PBEsol gives GeNiZr(112̄0) surface (space group #186) (8.1 Å film) a density of states within about 0.2 eV of the Fermi level of 0.634 states/eV per atom.

PBEsol predicts that EuGe₄In₂Ir₄(0 0 1) surface (space group #121) (8.7 Å film) has a net moment of 0.6 μB per atom.

HSE06 predicts that ordered Ta₀.₅Nb₀.₅P (space group #7) has a theoretical gap between filled and empty levels of 0.044 eV.

LDA predicts that Fe₂NbTi₃(1 1 0) surface (space group #123) (4.1 Å film) (remark: doubtful: it includes the strain energy of another functional's geometry) has a surface energy of 2.5 J/m².